DFT results

HSE06 run on BaAuIn3 [I4mm], (100) surface, 7.1 Å film (remark: doubtful: it includes the strain energy of another functional's geometry) finished: surface energy per unit area = 0.67 J m⁻²
r²SCAN+rVV10 run on CoSeBr [C2/m, No. 12] finished: lattice parameter a = 13.17 Å, length of lattice vector b = 3.434 Å, lattice parameter c = 6.152 Å, theoretical density = 5.833 g/cc, mean nearest-neighbour distance = 2.371 Å, angle β between the conventional lattice vectors a and c = 116.9 degrees
PET-OMAD-S (machine-learned potential) run on BaAgSi [P6₃/mmc, No. 194], (112̄0) facet, 6.6 Å film finished: surface energy per unit area = 0.75 J m⁻²
LAK run on δ-lithium aluminum oxide, (1 1 0) facet, 8.2 Å film finished: ionization energy = 6.16 eV
SevenNet-l3i5 (machine-learned potential) run on LaNbPO [P4/nmm] (remark: without LO-TO splitting) finished: highest Γ-point phonon frequency = 412 cm^-1
r²SCAN run on SrAu₂In [R3̄m, No. 166] finished: density of states within about 0.4 eV of the Fermi energy = 0.440 states/eV per atom
HSE06 run on Zn₃SSe₂ [Cc, No. 9] finished: lattice parameter a = 6.865 Å, length of lattice vector b = 11.90 Å, lattice parameter c = 6.863 Å, theoretical density = 4.853 g/cc, mean nearest-neighbour distance = 2.391 Å, angle β between the conventional lattice vectors a and c = 109.4 degrees
PBEsol+D3 run on InAlCl6 [C2], sheet, 1 layer finished: ionization energy = 7.74 eV
PBEsol run on Zn2SnGeAs4 [I-4] finished: C44 = 46.29 GPa, ν (Hill average) = 0.267, longitudinal sound velocity v_l (polycrystalline) = 4.519 km/s, aggregate shear-wave velocity V_S = 2.546 km/s, Debye temperature (elastic) = 293.7 K
HSE06 run on rhodium dioxide [Pa3̄, No. 205], (1 1 0) facet, 3.4 Å film (remark: doubtful: it includes the strain energy of another functional's geometry) finished: surface energy per unit area = 1.51 J m⁻²
PBEsol run on Mg₆InBi₅ [P1̄, No. 2] finished: density of states within about 0.4 eV of the Fermi energy = 0.375 states/eV per atom, isotropic shear modulus μ (Hill approximation) = 12.70 GPa, Young's modulus (Voigt–Reuss–Hill average) = 34.53 GPa, ν (Hill average) = 0.360, longitudinal sound velocity v_l (polycrystalline) = 2.933 km/s, aggregate shear-wave velocity V_S = 1.374 km/s
PBEsol run on Sc₆Ru₅Ge [Immm, No. 71], (0 0 1) facet, 20.2 Å film finished: density of states within about 0.2 eV of the Fermi energy = 0.645 states/eV per atom
HSE06 run on Ru₅Rh [R32, No. 155], (101̄0) facet, 5.4 Å film (remark: doubtful: it includes the strain energy of another functional's geometry) finished: surface energy per unit area = 3.58 J m⁻²
HSE12s+SOC run on CaMgAuIn [C2/m], (110) surface, 8.2 Å film finished: theoretical E_g = 0.00 eV
r²SCAN+rVV10 run on 2H-molybdenum ditelluride, P_Mo, 1 in 8 finished: theoretical energy gap between occupied and unoccupied states = 0.000 eV
r²SCAN run on MgNi₄Zn [F4̄3m, No. 216], Ni_Zn[0], 24-atom cell, from the pure elements finished: formation energy E_f = 0.78 eV
PBEsol run on MnV₄PtC₂ [Immm, No. 71] finished: incompressibility = 283 GPa
PBEsol run on Hf₃Ti₄C₂N₅ [R3m, No. 160], O_N (site 2 of 5), 20% O (remark: doubtful: the average over energy may be far from the value at the Fermi level itself, and can even change the other way) finished: density of states within about 0.4 eV of the Fermi energy = 0.357 states/eV per atom
M06-SX run on strontium iron niobate [Fm3̄m, No. 225], Zn_Fe, 1 in 4 (remark: not the ground state) finished: theoretical width of the largest electronic gap close to E_F = 2.746 eV, theoretical energy gap between occupied and unoccupied states = 0.000 eV, total spin magnetic moment of the cell = 14 μ_B, largest local magnetic moment (spin contribution) = 4.192 μ_B; vs measured: undoped Sr2FeNbO6 (cubic double perovskite, Fm-3m): band gap 2.06 eV
PET-OMat-S (machine-learned potential) run on FeNi4Al3 [Cmmm] (remark: not the ground state; doubtful: the cell and its end members may not have kept one structure) finished: E_mix (ref. Fe₅Al₃ and Ni₅Al₃, both Cmmm) = 13.18 meV per atom
r²SCAN run on Fr5PtPoO2 [P4/mmm], neutral Pt vacancy, 36-atom cell (remark: doubtful: the average over energy may be far from the value at the Fermi level itself, and can even change the other way) finished: density of states within about 0.4 eV of the Fermi energy = 0.491 states/eV per atom
r²SCAN run on silver orthosilicate [P4₂/n, No. 86], In_Si, 1 in 4 finished: theoretical width of the largest electronic gap close to E_F = 0.909 eV, theoretical energy gap between occupied and unoccupied states = 0.000 eV
HSE06 run on ZrPtSi₂ [Cmcm, No. 63], (0 0 1) facet, 9.8 Å film finished: density of states within about 0.2 eV of the Fermi energy = 0.339 states/eV per atom
r²SCAN+SOC run on Ca₅LaN₄ [C2/m, No. 12], (1 0 0) facet, 22.7 Å film finished: density of states within about 0.2 eV of the Fermi energy = 0.293 states/eV per atom
r²SCAN+rVV10 run on Rb₂NaMnO₄ [P2₁/m, No. 11], (0 1 0) facet, 11.9 Å film finished: E_vac − E_CBM = 2.16 eV
HSE06 run on Ta3W2Mo4 [P-3m1], Ti substituting for Ta (14-fold site), 1 in 12 finished: density of states within about 0.4 eV of the Fermi energy = 0.449 states/eV per atom
r²SCAN+rVV10 run on cryolite-type sodium hexafluoroferrate, Hᵢ[0], 40-atom cell, from the pure elements (remark: doubtful: it includes the strain energy of another functional's geometry) finished: formation energy E_f = 1.05 eV
LDA run on Mg₂CuNiGe₂, film, in (010) orientation,, about 12 Å thick ({001} on the underlying tetragonal axes), with Zn for the outermost Mg finished: density of states within about 0.2 eV of the Fermi energy = 0.449 states/eV per atom
GAM run on Cu2SnTe3 [Cm], Si substituting for Cu, 1 in 10 finished: density of states within about 0.4 eV of the Fermi energy = 0.367 states/eV per atom
r²SCAN run on KGdTe₂ [R3̄m, No. 166], (101̄0) facet, 7.7 Å film finished: theoretical E_g = 0.64 eV
LDA run on SrAl2 [P6/mmm], (11-20) surface, 13.9 Å film (remark: doubtful: it includes the strain energy of another functional's geometry) finished: surface energy per unit area = 1.17 J m⁻²
PET-OMAD-S (machine-learned potential) run on YZn₆Ga₂ [P4/mmm, No. 123], Ga_Y[0], 36-atom cell, from the pure elements finished: formation energy E_f = 2.93 eV